DFT results

With r²SCAN+rVV10, we obtain for europium magnesium antimonide (EuMg<sub>2</sub>Sb<sub>2</sub>) (P-3m1) a one-dimensional rms displacement of Eu atoms at 298 K of 0.103 Å, a one-dimensional rms displacement of Mg atoms at 298 K of 0.109 Å and a one-dimensional rms displacement of Sb atoms at 298 K of 0.095 Å.